Computed values

1. NaScSe$_2$ (space group I$\bar{4}$2d): DFT-PBEsol (remark: without LO-TO splitting) ω$_{max}$(Γ) 289 cm⁻¹
2. BiHgRb$_2$ (space group Cmcm): DFT (r2SCAN) (remark: without LO-TO splitting) ω$_{max}$(Γ) 95 cm⁻¹
3. CuNb$_2$Sb$_3$ (space group P$\bar{4}$m2), uniaxially strained by -0.75% along [001]: DFT (r2SCAN) (remark: without LO-TO splitting) ω$_{max}$(Γ) 228 cm⁻¹
4. BCoNY (space group P4/nmm): DFT-PBEsol (remark: without LO-TO splitting) ω$_{max}$(Γ) 916 cm⁻¹
5. AsCa$_2$Cu$_2$Sb (space group P$\bar{6}$m2), biaxially strained by +2.4% in the (10$\bar{1}$0) plane: MACE-MPA-0 (machine-learned potential) (remark: without LO-TO splitting) ω$_{max}$(Γ) 210 cm⁻¹
6. Ca$_2$HfP$_3$SbZr (space group Pm), biaxially strained by +1% in the (001) plane: DFT (r2SCAN) (remark: without LO-TO splitting) ω$_{max}$(Γ) 310 cm⁻¹
7. Bi4Al3GaO12 (space group P-1), on the lattice of Y4Al3GaO12: DFT-PBEsol (remark: without LO-TO splitting) ω$_{max}$(Γ) 760 cm⁻¹
8. Ga2N (space group I41/amd): DFT (r2SCAN) (remark: without LO-TO splitting) ω$_{max}$(Γ) 612 cm⁻¹
9. AlCdLiS$_3$ (space group Cm): hybrid DFT (HSE06) (remark: without LO-TO splitting) ω$_{max}$(Γ) 479 cm⁻¹
10. CdKRbSe$_4$Zn$_2$ (space group Cm), in the unit cell of KRbMgZn$_2$Se$_4$: DFT-PBEsol (remark: without LO-TO splitting) ω$_{max}$(Γ) 237 cm⁻¹
11. GaInMnTe$_4$ (space group I$\bar{4}$), in the unit cell of MgInGaTe$_4$: PET-OMat-S (machine-learned potential) (remark: without LO-TO splitting) ω$_{max}$(Γ) 189 cm⁻¹
12. Ag3Sb (space group Pmmn), +2.25% biaxial strain in the (010) plane: vdW-DF-cx (remark: without LO-TO splitting) ω$_{max}$(Γ) 156 cm⁻¹